HSE06 + spin-orbit coupling gives p-type transport in Mg3Ba2F10 (space group C2/m) (remark: The holes are so heavy that they may hop rather than move in bands, which the calculation assumes) a Seebeck coefficient α for a doping density of 1e+18/cm³ at room temperature of 733 μV/K, a Seebeck coefficient α for a doping density of 1e+19/cm³ at room temperature of 534 μV/K, a Seebeck coefficient α for a doping density of 1e+20/cm³ at room temperature of 336 μV/K and a Seebeck coefficient α for a doping density of 1e+21/cm³ at room temperature of 143 μV/K. r²SCAN predicts that CuKC2 (space group P42/mmc) has a high-frequency dielectric constant ε∞ of 3.83, an ionic dielectric constant of 2.62, an index of refraction (n) of 1.96, a birefringence Δn of 0.374, an electronic zero-frequency reflectivity R(0) of 0.105 and an electronic polarizability of 10.4 Å³ per formula unit. r2SCAN + spin-orbit coupling gives Zn2HgS3 (space group Fdd2) an intrinsic charge-carrier density (ni, 900 K) of 5.1e+15 cm^-3. r2SCAN+rVV10 predicts that SrHI (space group P4/nmm) (calculated at 300 K) has a frequency below which phonons contribute 50% of κL in 100 nm grains of 56 cm⁻¹ and a frequency below which phonons contribute 90% of κL in 100 nm grains of 106 cm⁻¹. r2SCAN+rVV10 and r2SCAN gives Hg2AsCl2 (space group C2/m) a wavenumber ν̃ of the most intense IR line of 84 cm⁻¹, an absolute infrared intensity of the most intense band of 100 km/mol, a sum of infrared (IR) band intensities of 684 km/mol and a highest polar longitudinal optical phonon frequency of 288 cm⁻¹. r2SCAN + spin-orbit coupling predicts that p-type transport in LaSbF8 (space group P21/m) (remark: The holes are so heavy that they may hop rather than move in bands, which the calculation assumes) has a Seebeck coefficient α for a doping density of 1e+18/cm³ at 600 K of 833 μV/K, a Seebeck coefficient α for a doping density of 1e+19/cm³ at 600 K of 634 μV/K, a Seebeck coefficient α for a doping density of 1e+20/cm³ at 600 K of 436 μV/K and a Seebeck coefficient α for a doping density of 1e+21/cm³ at 600 K of 235 μV/K. r2SCAN+rVV10 predicts that CuLaBaS3 (space group Pnma) has a phonon free energy Fph(50 K) of 30 meV/atom, a phonon free energy Fph(100 K) of 26 meV/atom, a phonon free energy Fph(200 K) of 5 meV/atom, a phonon free energy Fph(298 K) of -26 meV/atom, a phonon free energy Fph(600 K) of -164 meV/atom and a phonon free energy Fph(1000 K) of -407 meV/atom. r²SCAN gives Ag4TeO5 (space group C2/c) a hull distance of 10 meV/atom, an E_coh per atom of 3.34 eV atom⁻¹, a mass per unit volume of 7.75 g/cm^3 and a ΔEf with SOC of -0.531 eV atom⁻¹. HSE06 + spin-orbit coupling predicts that p-type transport in In2MgSe2S2 (space group R-3m) has a Seebeck coefficient α for a doping density of 1e+18/cm³ at 900 K of 804 μV/K, a Seebeck coefficient α for a doping density of 1e+19/cm³ at 900 K of 605 μV/K, a Seebeck coefficient α for a doping density of 1e+20/cm³ at 900 K of 407 μV/K and a Seebeck coefficient α for a doping density of 1e+21/cm³ at 900 K of 211 μV/K. r²SCAN predicts that the Al(2p) photoemission peak of B2 AlPd (reference: aluminium, in space group 225) has a BE relative to EF of 73.20 eV, a BE shift of 0.50 eV, an initial-state contribution to the binding energy shift of 0.18 eV and a core-hole screening contribution to the binding energy shift of 0.32 eV. r²SCAN predicts that Al10V (space group Fd-3m) (calculated at 300 K) has a median MFP of heat-carrying phonons of 18 nm, a median vg of heat-carrying phonons of 3.9 km s⁻¹ and a median phonon scattering time for heat-carrying modes of 3.9 ps. r2SCAN+U and HSE06 predicts that Cr2MnTeO8 (space group Cmmm) has a static dielectric constant of 12.8.